DFT results

Calculations on RbKGe2H6 [Pm] with PET-OMat-S (machine-learned potential) yield a formation energy of -0.1 eV/atom. Experimentally, unstrained Bi2S3 (orthorhombic, Pnma) has a band gap of 1.3 eV. With MN12-SX, we obtain for Bi2S3 [P31c] (+0.8% isotropic strain within the (0001) plane) a theoretical band gap of 1.8 eV. With HSE06 hybrid DFT, we obtain for Zr8Cr [I4/mmm] a density of states within about 0.2 eV of the Fermi level of 1.066 states/eV per atom. With DFT-LDA, we obtain for TaMo3S7Se [P3m1] a density of states within about 0.4 eV of the Fermi level of 0.191 states/eV per atom. Calculations on ordered In0.5Al0.5Se [P4/mmm] with PET-OMat-S (machine-learned potential) yield a formation energy of -0.4 eV/atom. With PET-OMAD-S (machine-learned potential), we obtain for Cu2InGa4 [C2/m] (-1.5% isotropic strain within the (100) plane) an energy relative to the unstrained cell of 1.866 meV/atom and a mean in-plane stress, positive in tension of -1.209 GPa. Calculations on Cd2Mg6S5Te3 [P3m1] with HSE06 hybrid DFT yield a mean electron effective mass of 0.27 m_e. With HSE12, we obtain for BaCo2Si [P6_3/mmc] (-3.6% (0001) biaxial strain, out-of-plane dimension fixed) a net magnetic moment of 0.9 μB/atom. With PET-OMat-S (machine-learned potential), we obtain for TiPtNi2Ge2 [P4mm] a bulk modulus of 162 GPa. With Tersoff (force field), we obtain for ordered Si0.5Ge0.5 [P-4m2] (+0.5% isotropic strain within the (100) plane) an energy relative to the unstrained cell of 0.619 meV/atom and a mean in-plane stress, positive in tension of 0.927 GPa. Calculations on Li2MnSiSe4 [I-42m] with DFT (PBEsol) (remark: doubtful) yield a lattice constant c of 11.60 Å. Calculations on Bi2SbS2 [C2/m] (+4.5% isotropic strain within the (001) plane) with r2SCAN meta-GGA yield a theoretical band gap of 0.4 eV. With PET-OMat-S+D3(BJ) (machine-learned potential), we obtain for Ag3PSe4 [Pmn2_1] (+1.5% isotropic strain within the (001) plane) a volume of 24 Å³/atom. Calculations on In5Ga3Te4Se4 [P3m1] (at a pressure of 2 GPa) with OFR2 yield a theoretical band gap of 0.2 eV. With r2SCAN meta-GGA, we obtain for SrIn2CdCl6 [R3] a bulk modulus of 22 GPa. Calculations on ScZrNO2 [Imma] with DFT (PBEsol) yield a lowest optical phonon at the zone centre (negative if imaginary) of -201.2 cm⁻¹, an onset of strong absorption (10 per μm) of 2.312 eV, a reflectance at 589 nm of 28.33 %, a refractive index at 589 nm of 3.255, an extinction coefficient at 589 nm of 0.249 and a refractive index at 193 nm of 2.122. With DFT (PBEsol), we obtain for NaP3O8 [C2/m] (uniaxial strain ε = -2% along [001]) a volume of 11 Å³/atom. With PET-OMat-S (machine-learned potential), we obtain for Cr3Te4 [R-3] (in the Mo3Te4 lattice) a shear modulus (Hill average) of 14.34 GPa, a Young's modulus (Hill average) of 33.40 GPa, an elastic constant C11 of 36.28 GPa, an elastic constant C12 of 4.31 GPa, an elastic constant C13 of 7.91 GPa and an elastic constant C33 of 36.83 GPa. With SevenNet-0 (machine-learned potential), we obtain for Hf2CrNi [P4/mmm] a lowest optical phonon at the zone centre (negative if imaginary) of 76.83 cm⁻¹. Calculations on Pr2Zr2O5S2 [I4/mmm] with HSE06 hybrid DFT yield a theoretical band gap of 3.0 eV. Calculations on Pt5NiAs [P4/mmm] with r2SCAN+rVV10 yield a formation energy of -0.1 eV/atom. Calculations on Si3C4 [C2/m] ([100], [010] shear strain component = +4.5%) with PET-OMat-S (machine-learned potential) yield an energy relative to the unstrained cell of 11.34 meV/atom and a shear stress of 7.985 GPa. Calculations on Cd2MnPN4 [Amm2] (in the Zn2MnPN4 lattice) with r2SCAN meta-GGA yield a shear modulus (Hill average) of 36.63 GPa, a Young's modulus (Hill average) of 105.7 GPa, a largest spin moment on one atom of 3.198 μB, a Poisson's ratio (Hill average) of 0.443, a longitudinal speed of sound in a polycrystal of 7.084 km/s and a transverse speed of sound in a polycrystal of 2.266 km/s. Calculations on GeH3BCl5PPb [P2_1/m] (at a pressure of 1 GPa) with rVV10 (remark: doubtful) yield a hole mass (harmonic mean over directions) of 2.561 m_e.